Computed values

1. As1 In4 N2 Sb1 (space group Pmm2), P-on-As substitution (P_As), 1 in every 4 substituted: DFT-PBEsol electronic density of states near the Fermi level (within about 0.4 eV) 0.236 states/eV per atom